compound & symmetry & system & functional & remark & result \\
\hline
wolframite-type MnMoO4 & P2/c & - & r2SCAN+U & without scattering by spins & lattice thermal conductivity along a at 300 K by the Boltzmann equation in r2SCAN+U 4.51 W/(m K); lattice thermal conductivity along b at 300 K by the Boltzmann equation in r2SCAN+U 2.73 W/(m K); lattice thermal conductivity along c at 300 K by the Boltzmann equation in r2SCAN+U 7.05 W/(m K); lattice thermal conductivity in its best direction at 300 K by the Boltzmann equation in r2SCAN+U 7.12 W/(m K); mean lattice thermal conductivity with one isotope of each element at 300 K by the Boltzmann equation in r2SCAN+U 4.80 W/(m K) \\
scheelite-type NaNdMo$_2$O$_8$ & - & - & r2SCAN meta-GGA & - & electronic permittivity by r2SCAN 3.83 \\
ErBiO$_3$ & R3c & - & r2SCAN meta-GGA & - & density 9.09 g/cm³; energy above competing phases 43 meV/atom \\
Hg$_4$CdSe$_5$(118) slab & I-4m2 & - & r2SCAN meta-GGA & - & surface energy 0.25 J/m2 \\
orthorhombic dicadmium stannate & - & - & r2SCANh & - & static permittivity 12.9 \\
Bi$_2$O$_2$(TeO$_3$) & Aem2 & - & r2SCANh & - & energy of formation -1.24 eV/atom \\
Tl$_2$Ti$_2$O$_7$ & C2/m & - & r2SCAN meta-GGA & - & net moment 0.00 μB/atom \\
BaNiIn$_2$(130) slab & Cmcm & no spin & r2SCAN meta-GGA & - & surface energy 0.70 J/m2 \\
V$_6$RhCu & Pm-3 & - & r2SCAN meta-GGA & - & net moment 0.00 μB/atom \\
Ag$_3$Se$_4$Cl & R3m & - & the RPA on the rivals' mixture (on r2SCAN's orbitals) & - & energy above the rivals' mixture by the RPA 34 meV per atom \\
Ho$_4$BS$_3$(01-15) slab & R-3m & - & r2SCAN meta-GGA & - & surface energy 0.84 J/m2 \\
SnVO$_4$ & Cmmm & - & r2SCAN+U & - & lowest optical vibration 108 cm⁻¹ \\
CaMo$_2$O$_4$ & Fd-3m & - & r2SCAN+U with independent particles and r2SCAN+U's gap, where absorption reaches 1 per μm & by direct transitions alone, 0.64 eV above the indirect gap & photon energy at which absorption reaches 1 per μm 3.67 eV \\
AuCu3-type LaPd$_3$ & - & start: r²SCAN & G₀W₀@r2SCAN & - & quasiparticle weight Z at the Fermi level by G0W0 from r2SCAN 0.72; narrowing of the bands at the Fermi level by G0W0 from r2SCAN 10 %; occupied bandwidth by G0W0 from r2SCAN 5.45 eV \\
NaCaYWO$_6$ & P2$_1$ & - & r2SCAN, at 0 K, by one route & - & spontaneous polarisation 22.8 μC/cm² \\
Li$_2$TaNbO$_6$ & R3 & - & MPB, on r2SCAN with the gap of HSE06 & - & shortest wavelength at which a waveguide's dispersion is anomalous 615 nm \\